First-principles data

[r²SCAN+rVV10] trigonal Sc₃TeI₇ (P3m1, #156): net magnetic moment = 0.0 μB per atom
[an independent-particle absorption spectrum (r²SCAN, shifted to HSE06's gap)] trigonal SrBi₂O₆ (P3̄1m, #162): calculated height of the onset of absorption above the band gap = 0.30 eV
[r2SCAN] Tm4Os7Ge6 (Im-3m): phonon-limited resistivity at 300 K along the best direction in r2SCAN = 113.33 μΩ cm
[r2SCAN] CuIn3Sb2Se2 (P-4m2): density = 5.66 g/cm³, energy above competing phases = 51 meV/atom, cohesive energy = 3.00 eV/atom, states at Fermi level = 0.01 per eV per atom
[HSE06] orthorhombic Cu₂Ga₂Te₃S (Fmm2, #42): calculated band gap = 0.6 eV
[r²SCAN+U] monoclinic BaCrTeO₆ (C2, #5): largest atomic moment = 1.69 μB, magnetisation = 0.00 T, lead of parallel spins over the best other order = -2 meV per magnetic atom
[AMSET (on r²SCAN's bands)] BaSi4O9 (P321), wavelength: 193, thickness: 2000, diameter: 50, bias: 3, gap: HSE06, bands: semilocal, hole mobility: 1.3 (remark: with an input set by hand): mobility of electrons in the photodiode = 14.6 cm²/(V s)
[DD-RSH-CAM with spin-orbit coupling] Ba2TiO4 (P21/c): calculated excess of the least direct gap over the band gap by DD-RSH-CAM = 0.13 eV
[r2SCAN] Bi4Si3O12 (I-43d): density = 6.74 g/cm³, energy above competing phases = -24 meV/atom, cohesive energy = 5.19 eV/atom [experiment: density 6.6 g/cm³ (eulytite, 298 K, specific gravity)]
[HSE06] ErHPo (P-6m2) (remark: 4f levels left out): calculated band gap = 2.0 eV
[an optimally tuned hybrid with spin-orbit coupling] triclinic Hf₃ZrO₈ (P1, #1): calculated band gap = 6.4 eV
[r²SCAN, from the Fermi surface] half-Heusler MgPdSb: mean plasma frequency = 6.33 eV